| Compound | System | Method | Remark | Result |
|---|---|---|---|---|
| gas-phase reaction Ti(iPr)4 → TiH(iPr)3 + propene | - | ωB97M-V//PBE0-D3(BJ) | not checked against measurements | activation enthalpy at 298 K (one step) 114.1 kJ/mol; Gibbs energy of activation at 298 K and 1 bar (one step) 118 kJ/mol; Gibbs energy of activation at 500 K and 1 bar (one step) 120 kJ/mol; Gibbs energy of activation at 700 K and 1 bar (one step) 120 kJ/mol |
| reaction Ni(tmeda)Cl2* → Ni(tmeda)Cl* + Cl* on Al/Ni-terminated NiAl(110) | tmeda: tetramethylethylenediamine | optB88-vdW//rev-vdW-DF2 | the same calculation in rev-vdW-DF2 missed its lab check; further bonds break past the saddle | activation barrier from the adsorbed reactant 0.25 eV; energy of the transition state relative to the gas-phase reactant -1.51 eV |
| amorphous SiO2 with 2.1 OSiMe3 and 2.1 OH per nm² | etch step (*O)3Si(OSi(CH3)3) + HCl(g) → (*O)2SiCl(OSi(CH3)3) + *OH (HCl breaking the Si-O back bond), at the Si that starts bonded to O at 1.59, O at 1.61, O at 1.65 and O at 1.65 Å, whose 1.65 Å bond breaks, 1.45 nm² cell | r²SCAN+rVV10 | one patch of a glass that a learned potential made; one site of one small amorphous model | length of the new Si-Cl bond in the product 2.04 Å; length of the new O-H bond in the product 0.96 Å |
| low-density amorphous structure of InGaZnO$_4$ at 5.24 grams per cubic centimetre | Ga atom (bonded to 4 O; 2.79 Å from the defect) at an O vacancy holding one H (charge -1; as H on metal; the missing O was bonded to 2 In and 2 Zn; nearest metals In at 1.7 Å, Zn at 1.8 Å, In at 2.1 Å, Zn at 2.3 Å and Ga at 3.4 Å) | HSE06 on r²SCAN geometries | such values missed their lab check; a learned potential made the glass; it may ionize in a larger cell; metals trap two of the electrons, and in HSE06 such forms are almost never as stable as charge +1 | quadrupole coupling C_Q of ⁷¹Ga 15.8 MHz |